| Compound | Symmetry | Case | Method | Remark | Result |
|---|---|---|---|---|---|
| SiH3CH2CHCH2* → SiH2CH2CHCH2* + H* on Ni/Si-terminated NiSi(111) | - | - | harmonic transition-state theory on r²SCAN+rVV10//rev-vdW-DF2 | the same calculation in rev-vdW-DF2 missed its lab check on barriers | lg(k_fwd/s⁻¹) at 200 °C 10.6; lg(k_fwd/s⁻¹) at 300 °C 10.8; lg(k_fwd/s⁻¹) at 400 °C 10.9; log₁₀(k_−1/s⁻¹), reverse step, per site with θ = 1 for each reacting adsorbate, T = 300 °C 1.6; log10 of the reactive uptake coefficient per gas-surface collision at T = 300 °C 0.0 |
| amorphous form of In2O3 | - | O atom (bonded to 3 In; 3.13 Å from the defect) at interstitial H (charge -1; as a hydroxyl; nearest metals In at 2.9 Å, In at 2.9 Å, In at 2.9 Å, In at 3.0 Å and In at 3.0 Å) | HSE06 on r²SCAN geometries | such values missed their lab check; a learned potential made the glass; it may ionize in a larger cell; metals trap two of the electrons, and in HSE06 such forms are almost never as stable as charge +1; includes a lasting rearrangement of the glass | ¹⁷O quadrupole coupling C_Q (eQV_zz/h) 5.70 MHz |
| adlayer of CoCp on Co(0001) | - | simulation cell of 1.33 nm² in the surface plane | rev-vdW-DF2 | not checked against measurements | mean formation energy per adsorbate at 0.8 per nm², against Co(s), CH4(g) and H2(g) 5.20 eV; mean formation energy per adsorbate at 1.5 per nm², against Co(s), CH4(g) and H2(g) 5.24 eV; mean formation energy per adsorbate at 2.3 per nm², against Co(s), CH4(g) and H2(g) 5.22 eV; mean formation energy per adsorbate at 3.0 per nm², against Co(s), CH4(g) and H2(g) 5.26 eV; mean formation energy per adsorbate at 4.5 per nm², against Co(s), CH4(g) and H2(g) 5.76 eV; mean formation energy per adsorbate at 5.3 per nm², against Co(s), CH4(g) and H2(g) 6.00 eV |
| gaseous F3NO⁺ | - | doublet, in loosely held pieces, cation of: trifluoramine oxide | ωB97X-D3(BJ) | - | lowest Hirshfeld spin population among the fluorine atoms 0.00; highest F Hirshfeld spin population 1 |
| neutral Nb atom interacting with a neutral Ru atom in vacuum | - | lowest-energy electronic state found | scalar-relativistic r²SCAN | - | highest occupied one-electron energy level at an internuclear separation of 1.3 Å -3.30 eV; highest occupied one-electron energy level at an internuclear separation of 1.4 Å -3.18 eV; highest occupied one-electron energy level at an internuclear separation of 1.5 Å -3.07 eV; highest occupied one-electron energy level at an internuclear separation of 1.6 Å -2.86 eV; highest occupied one-electron energy level at an internuclear separation of 1.8 Å -3.24 eV; highest occupied one-electron energy level at an internuclear separation of 2 Å -3.47 eV |
| gaseous Zr(O)H⁻ | - | singlet, anion of: hydridooxozirconium | ωB97X-D3(BJ) | - | Zr–O interatomic distance 1.751 Å; Zr–H interatomic distance 1.923 Å; H–Zr–O interatomic angle 107 ° |
| wurtzite AlN in which Ti replaces 4.17% of the cations and C replaces 4.17% of the anions | - | fully relaxed Al46Ti2C2N46 supercell, one special quasi-random structure | DFT (LDA) | the same calculation in r2SCAN+rVV10 missed its lab check | electromechanical coupling coefficient k_t² 8.3 % |
| the reaction Ir(EtCp)(cod)* → Ir(cyclo[C(CHCH3)CHCHCHCH])(cod)* + H* on Si-terminated IrSi(011) (axes b < a < c) | - | cod: 1,5-cyclooctadiene | r²SCAN+rVV10//rev-vdW-DF2 | the same calculation in rev-vdW-DF2 missed its lab check; the barrier may be too low, as DFT didn't follow the whole path; the barrier may be far too high, as the path may not begin at the reactant's lowest pose | intrinsic activation energy of the surface step, from the adsorbed reactant 1.06 eV; E_a,app (from the gas-phase reactant) -0.59 eV |
| a free-standing (101) film of 8 cation layers cut from polar orthorhombic (Pca21) ZrO2 | - | polar axis c, with 1 H2O taken up on each face and 1 × (H⁺ taken off on the positive face and H⁺ added on the negative face) per 37 Å² cell | one-shot HSE06 on r²SCAN+rVV10 orbitals and geometries | not checked against measurements; sensitive to the arrangement of H; the k-mesh can miss a band edge | ionization potential of the positively poled surface 6.98 eV; ionization potential of the negatively polarized surface 7.41 eV; P+ surface electron affinity 1.60 eV; electron affinity χ of the negatively poled surface 2.03 eV; calculated band gap E_g (counting any surface states) 5.4 eV |
| Ta solute atom at the Σ9 (221) symmetric tilt grain boundary about the [1-10] axis in body-centred cubic Mo | - | solute concentration at the boundary of 1 atom/0.89 nm² | DFT (r2SCAN) | this method missed its lab check | lowest segregation energy, referenced to a substitutional site in bulk Mo (negative values favour segregation) -0.37 eV |
| CoCp(CO)2 adsorbed on bare Rh(111) | - | 1.01 intact molecules per nm² | r²SCAN+rVV10 | at best metastable, as a reacted form is lower in r2SCAN+rVV10 | net QTAIM charge of the adsorbate -0.11 e; Φ(with adsorbate) − Φ(without adsorbate) -0.70 eV |
| α-Al2O3 | - | O vacancy (VO), M_tot = 0 μ_B at q = 0, M_tot = 1 μ_B at q = -1 | r²SCAN + one-dimensional multiphonon theory with HSE06 coupling | one charge is never the lowest (negative U); from an extrapolated curve; such values missed their lab check badly, and real capture can be far faster | direct nonradiative multiphonon electron capture cross section at T = 300 K, initial charge state 0 2.5e-22 cm² |
| silicon nitride wet-etch step in which water, aided by H3PO4, cleaves the Si-N bond of the model cluster SiH(OH)2-NHSiH3 in aqueous solution | - | extra explicit waters: 3, etchant: 1 M, mechanism: associative | ωB97M-V/SMD//B3LYP-D4 | this method missed its lab check | relative Gibbs energy of the pre-reactive complex (25 °C, separated reactants as zero) 17.9 kJ/mol; activation free energy from the separated reactants to the first transition state (Si–O bond formation) at 25 °C 46.2 kJ/mol; G(first intermediate, adduct) − G(separated reactants) at 25 °C 25.6 kJ/mol; G_rel of intermediate 2 (adduct, 25 °C, reference: reactants at infinite separation) 15.3 kJ/mol; Gibbs free energy of TS3 (Si-N bond cleavage) relative to the separated reactants at 25 °C 17.1 kJ/mol; Gibbs free energy of the product complex relative to the separated reactants at 25 °C -30.5 kJ/mol |
| H-terminated Ge(111) with one H per top-layer Ge atom | - | reaction Ge-H* + MoO2Cl2 → Ge-MoO2Cl* + HCl (ligand exchange on a hydrogen-ended surface), 1.25 nm² slab cell | HSE06-D3(BJ)//r²SCAN+rVV10 with a CCSD(T) cluster correction | not checked against measurements | E_a (relative to the adsorbed state) 1.21 eV; reverse reaction barrier relative to the adsorbed product state 0.69 eV; effective energy barrier including the desorption step (largest climb from any state to any later state) 1.21 eV |
| neutral Fe atom interacting with a neutral Pd atom in vacuum | - | state: lowest found, energy reference: free atoms | scalar-relativistic MP2 | not checked against measurements | interaction energy ΔE_int at 0.3 Å 7717.8 eV; interaction energy ΔE_int at 0.35 Å 5185.0 eV; interaction energy ΔE_int at 0.4 Å 3603.9 eV; interaction energy ΔE_int at 0.45 Å 2580.7 eV; interaction energy ΔE_int at 0.5 Å 1899.5 eV; interaction energy ΔE_int at 0.6 Å 1018.5 eV |
| interstitial H near the interface of Al2O3 on GaN(0001) | - | 3.7 Å into the amorphous Al2O3 from interface 1, the Ga face, (0001), of GaN against Al2O3, bonded to 1 O at charge +1, bonded to 2 Al at charge -1 | hybrid DFT (HSE06) | one site in one model; shallow levels aren't counted; its depth differs with its charge | stable defect charge at E_F − E_V = 0, with E_V that of GaN 1 e; favored charge state under n-type-limit conditions, E_F = E_C of GaN -1 e |
| W(110) (clean surface) | - | reaction Hf(MeCp)2Me(OMe) → C14H19HfO* + H* (by C-H scission; Hf(MeCp)2Me(OMe) = methoxo(methyl)bis(methylcyclopentadienyl)hafnium), lateral cell area: 1.13 nm² | r²SCAN+rVV10 | this method missed its lab check on barriers; crowded by its periodic images; the adsorbed molecule has a nearly broken bond | activation energy E_a referenced to the adsorbed state 0.17 eV |
| short-circuited TiN(111)/wz-Al0.67Sc0.33N(0001)/TiN(111) heterostructure with each electrode terminated by its Ti plane | - | 8 cation planes thick, ordered alloy with zigzag chains of the rarer cation, rock-salt TiN strained to fit the film, abrupt single-domain model, with 2/3 N added for each outermost cation at its top interface, polarized away from the top interface | LDA on r²SCAN+rVV10 geometries | not checked against measurements; the electrode is strained by up to 5.6%; an electrode reconstructed | out-of-plane electric field in the film (negative when opposite to the polarization) -1.5 MV/cm |
| O vacancy near the amorphous Al2O3/amorphous InGa3Zn2O8 interface | - | 0.7 Å into the amorphous Al2O3 from interface 1, total charge +2, reaction: H in the O vacancy + H on a nearby anion → the vacancy + H2 | r²SCAN + harmonic transition-state theory | one path at one site in one model; only H's modes are counted; no tunnelling; not checked against measurements | forward-rate isotope ratio, H over D, at T = 125 °C 4.1; forward-rate isotope ratio, H over D, at T = 400 °C 2.4; k_r,H/k_r,D at 125 °C 2.6; k_r,H/k_r,D at 400 °C 2.1 |
| layer of atomic F on the Ir(111) surface | - | 10.3 F/nm² | RPBE on rescaled rev-vdW-DF2 geometries | the same calculation in rev-vdW-DF2 missed its lab check on pure metals | mean adsorption energy per F atom (F taken from gaseous HF minus ½ H2, negative if exothermic) 0.56 eV |
| the gas-phase dissociation ZrCp(NH2)2 → ZrCp(NH2) + NH2 | - | - | r²SCAN-D4//ωB97X-D3(BJ) | not checked against measurements | 0 K bond dissociation energy 4.14 eV |
| gaseous [Cu(iPr-amd)]2 | - | name: (N,N'-diisopropylacetamidinato)copper dimer | ωB97M-V without VV10//ωB97X-D3(BJ) | - | net dipole moment 0.00 D |
| cubic NiSi2 | Fm-3m | Si lattice sites left vacant at random, 4% of Si sites, equivalent to 2.9 per 100 total lattice sites, no thermal vibrations, isotropic average | r²SCAN + Kubo-Greenwood on PBEsol geometries | not checked against measurements | residual resistivity ρ_0 39.4 micro-ohm cm; residual resistivity per unit defect concentration 14 μΩ cm per % of sites |
| isolated Si atom on suspended monolayer h-BN with one N monovacancy | - | at the permeation transition state, relaxed defect with two inequivalent sides, one labeled upper | r²SCAN+rVV10 | - | net spin magnetisation 1 μB |
| gadolinium-doped HfO2 in the polar Pca2_1 phase, Gd on 6.25% of cation sites with compensating V_O on 1.56% of O sites | - | single-domain (111) epitaxial film at -1% in-plane biaxial strain, single Hf30Gd2O63 SQS, 1 ∥ long axis, 3 ∥ polarization defined relative to the fluorite phase | DFT (r2SCAN) | not checked against measurements | elastic constant C11 390 GPa; elastic constant C22 400 GPa; elastic constant C33 398 GPa; elastic constant C23 134 GPa; elastic constant C13 123 GPa; elastic constant C12 157 GPa |
| amorphous Si3N4 (NH2: 4.3 nm⁻², NH: 4.3 nm⁻²) | - | surface N atom (bonded to 2 H and Si, and to B of the adsorbate; 0.9 Å below the adsorbate-free surface's top heavy atom) beside reacted B2H6 (rearranged), surface coverage 0.86 nm⁻² | HSE06 ΔSCF on r²SCAN+rVV10 geometries | its lab check passed, but had no case like this; one small patch, and a learned potential made the glass; the surface is metastable, as it has a lower form; other products may be lower | N 1s core-level binding energy (CLBE, from the surface's pre-adsorption vacuum level, aligned to one measured peak) 404.08 eV; N 1s CLS relative to the substrate component 3.01 eV |
| O out-diffusion at the Cu(110) surface | - | O_sub → O_ads at 1.8 atoms nm⁻², minimum-energy sites, subsurface site taken within the first 2.15 Å | RPBE on rescaled rev-vdW-DF2 geometries | - | effective barrier for the overall process, ZPE not included 0.39 eV |
| an adatom of Na on free-standing monolayer 1T-HfS2 | - | - | hybrid DFT (HSE06) | depends on the cell's size; not checked against measurements | neutral defect formation energy referenced to bcc Na -1.03 eV |
| SiO2(101) surface in the α-cristobalite phase with a silanol number of 4.9 OH/nm² (single silanols) | - | etch step (*O)3SiCl + HF(g) + H2O(g) → (*O)2SiClF + *OH + H2O(g) (HF breaking the Si-O back bond, with H2O as the proton's relay), periodic slab with a lateral area of 1.63 nm² | r²SCAN+rVV10 | not checked against measurements | ΔE_ads of the co-adsorbed reactant pair (negative if favorable) -1.41 eV; reaction energy from separated reactants to separated products 0.18 eV; overall reaction energy at the best site identified (reactants and products both separated) -0.45 eV; relative energy of the adsorbed product state (separated reactants = 0) -0.35 eV |
| interstitial O in amorphous InGaZnO4 (cooled at 270 K/ps) | - | at a site where it rests at charge 0 as a peroxide ion, with O bonded to Ga at 2.10 Å, In at 2.19 Å, Ga at 2.28 Å, and O bonded to In at 2.22 Å, In at 2.24 Å, Fermi level at the conduction band minimum, against ½O2 | hybrid DFT (HSE06) | a learned potential made the glass; not checked against measurements, and a related check on crystals missed; a single hole may be bound too weakly; one site in one model; includes a lasting rearrangement of the glass | formation energy in charge state -1 0.06 eV |
| gas-phase reaction BiMe3 + HF → BiMe2F + CH4 | - | - | transition-state theory on r²SCAN-D4//PBE0-D3(BJ) | not checked against measurements; the barrier from the reactants' complex may be much higher | log10 of the pseudo-first-order rate coefficient (s⁻¹) at 200 °C under 100 Pa of the co-reactant -5.2; log10 of the pseudo-first-order rate coefficient (s⁻¹) at 300 °C under 100 Pa of the co-reactant -3.7; log10 of the pseudo-first-order rate coefficient (s⁻¹) at 400 °C under 100 Pa of the co-reactant -2.6 |
| cubic Cu3Au | Pm-3m | glide on (111) with slip vector 1/2[1-10], slip between atomic layers separated by 2.16 Å | PBEsol on r²SCAN geometries | not checked against measurements | unstable stacking energy, atoms relaxed laterally as well as along the fault normal 302 mJ/m² |